compound, case, functional, remark, result
"otherwise H-covered Si(001)-2×1, with its top layer of Ge", "band of the wag of H bonded to B and Ge (mixed with the rock of BH2 bonded to two Ge; twist of BH2 bonded to two Ge; one mode per cell) at the reacting site after the step B2H6(g) → BH3* + BH3(g) (at the two atoms of one dimer (bare Ge and bare Ge)), 2.4 nm² cell", r2SCAN+rVV10, "not checked against measurements; this method's intensities are noisy on Si and Ge, and weak ones by twofold or more; the product may have lower forms", IR band intensity per simulation cell (electric field along the surface normal) 0.0 km/mol
amorphous SiO2 with 4.1 OH per nm², "band of the bend of CH bonded to two C and Hf (mixed with the C-C stretch of CH bonded to two C and Hf; the highest in wavenumber of 5 such; 2 modes per cell) at the reacting site before the step O-H* + O-Hf(C5H5)(NMe2)2* → (O)2Hf(C5H5)(NMe2)* + HNMe2 (earlier: HfCp(NMe2)3 binds at O-H and loses NMe2 as HNMe2), 1.5 nm² cell", PBEsol, "not checked against measurements; one small patch, and a learned potential made the glass; rough, from few k-points", "absolute IR intensity A per cell (E ∥ surface, both directions summed) 6.5 km/mol"